compound, system, method, remark, heat of solution relative to bulk Mo [eV], solution energy relative to a free Mo atom [eV]
molybdenum interstitial in amorphous TiSi2O6, "+1 charge state, Fermi level at the middle of the gap, averaged over supercells using the most stable site in each", r2SCAN, not checked against measurements; a learned potential made the glass, 1.41, -4.21